Calculated properties

Task: estimate the r²SCANh result for KHI2 (Pnnm).
Answer: net magnetic moment 0.00 μB per atom

Task: estimate the r²SCAN, Reuss's bound at 300 K result for Mn2NiBe (P4/nmm).
Answer: Reuss bulk modulus at 300 K by r2SCAN 94.4 GPa

Task: estimate the DFT (r2SCAN) result for NiZnGa4 (P4/mmm) (spin-orbit: if heavy).
Answer: phonon-limited resistivity at 300 K along the best direction in r2SCAN, with any correction for spin-orbit coupling 12.66 μΩ cm, ratio of the highest to the lowest resistivity by direction in r2SCAN, with any correction for spin-orbit coupling 1.98, phonon-limited resistivity at 77 K by Ziman's formula in r2SCAN, with any correction for spin-orbit coupling 2.84 μΩ cm, rise of the phonon-limited resistivity with temperature at 300 K in r2SCAN, with any correction for spin-orbit coupling 0.351 % per K, Drude lifetime of the electrons at 300 K in r2SCAN, with any correction for spin-orbit coupling 7.2 fs and plasma energy in r2SCAN, with any correction for spin-orbit coupling 6.69 eV

Task: estimate the HISS result for ZnAl2SiN4 (Pmn21).
Answer: theoretical band gap by HISS 6.16 eV and theoretical excess of the least direct gap over the band gap by HISS 0.15 eV

Task: estimate the DFT (r2SCAN) result for Fe2Ir (Cmcm).
Answer: net magnetic moment 2.34 μB per atom

Q: What does r²SCAN+rVV10 give for WFeSi (F-43m)?
A: The bulk modulus is 256 GPa.

Q: What does DFT (r2SCAN) give for a (10-11)-oriented Na3AlF6 surface (R3) (remark: perhaps lowered by a distortion)?
A: The surface energy is 0.59 J/m².

Task: estimate the r²SCAN+rVV10 result for TcGa2Sn (P42/mnm).
Answer: highest zone-centre line's slope with pressure 3.80 cm⁻¹ per GPa, highest zone-centre line's Grüneisen parameter 1.33, highest Raman-active line's slope with pressure 5.60 cm⁻¹ per GPa, least Grüneisen parameter of a zone-centre line above 50 cm⁻¹ -2.55, bulk modulus under hydrostatic pressure 110 GPa and highest vibration at Γ, without the longitudinal shift 314 cm⁻¹

Q: What does r²SCAN+rVV10 give for MgCd2PI3 (Pm)?
A: The volume is 35.2 Å³ per atom.

Task: estimate the r²SCAN+DMFT at 600 K with a fixed double counting, paramagnetic, with an assumed rate for phonons result for Sc3MnCo4Ru4Al4 (P-43m) (double counting: fixed, bands: r2scan, kelvin: 600) (remark: with mostly assumed scattering).
Answer: resistivity at 600 K by DMFT 52 μΩ cm and Seebeck coefficient at 600 K by DMFT -5 μV/K

Q: What does r²SCAN+rVV10 give for K2MgTe2 (Ibam)?
A: The bulk modulus is 19 GPa.

Q: What does DFT (r2SCAN) give for NaCaBiN2 (Pmmm)?
A: The formation energy is -0.46 eV per atom.

Task: estimate the r²SCAN with the coupling to phonons result for Chevrel-phase HgMo6S8.
Answer: Sommerfeld coefficient γ in r2SCAN 52.70 mJ/(mol K²)

Q: What does DFT (r2SCAN) give for ordered Zr0.75Ti0.25N (I4/mmm)?
A: The volume is 11.5 Å³ per atom.

Q: What does Boltzmann equation in r²SCAN give for In4S3 (Pnnm) (temperature: 300)?
A: The mean lattice thermal conductivity at 300 K by the Boltzmann equation in r2SCAN is 0.69 W/(m K), the mean width of the phonons, as a share of their frequency, at 300 K by the Boltzmann equation in r2SCAN is 4.85 % and the share of the lattice thermal conductivity that is tunnelling between modes at 300 K by the Boltzmann equation in r2SCAN is 21.27 %.

Q: What does DFT (r2SCAN) give for a (001)-oriented SrBiHfO4 surface (I4mm) (remark: perhaps lowered by a distortion)?
A: The surface energy is 0.51 J/m².

Task: estimate the r²SCAN+DMFT at 600 K with U = 8.5 eV and a fixed double counting, paramagnetic, with an assumed rate for phonons result for MnGe5Te6Se (R3m) (u: 8.5, double counting: fixed, bands: r2scan, kelvin: 600) (remark: with mostly assumed scattering).
Answer: paramagnet's resistivity at 600 K by DMFT 172 μΩ cm and paramagnet's Seebeck coefficient at 600 K by DMFT 25 μV/K

Task: estimate the DFT (r2SCAN) result for a (10-12)-oriented Mo2F surface (P-3m1) (remark: perhaps lowered by a distortion).
Answer: surface energy 0.49 J/m²

Q: What does r²SCAN+rVV10 give for Li4YZnP3 (R3m)?
A: The shear modulus is 56 GPa and the Young's modulus is 130 GPa.

Task: estimate the hybrid DFT (HSE06) result for In2TeO5 (P-1).
Answer: theoretical least direct gap 3.60 eV

Task: estimate the hybrid DFT (HSE06) result for Si2CS2 (I-4m2).
Answer: net magnetic moment 0.00 μB per atom

Task: estimate the r²SCAN+rVV10 result for Mg6(NO3)(OH)7F4 (P21).
Answer: theoretical band gap 3.37 eV

Q: What does DD-RSH-CAM with spin-orbit coupling give for SrTa2Si4O14 (Amm2)?
A: The theoretical band gap is 8.34 eV.

Q: What does r²SCAN0 give for Lu8Zr5O22 (Amm2)?
A: The theoretical least direct gap is 6.80 eV, the density is 6.62 g/cm³ and the energy above competing phases is 93 meV/atom.